First-principles data

At the HSE06 level, a Si_{i} center in bixbyite In2O3 (net charge +4 e) shows a minimum principal value of the onsite force-constant tensor Φ_ii of the silicon atom of 43.7 eV/Å², an intermediate principal value of the onsite force-constant tensor Φ_ii of the silicon atom of 48.3 eV/Å² and a largest eigenvalue of the on-site force-constant matrix of Si of 51.1 eV/Å².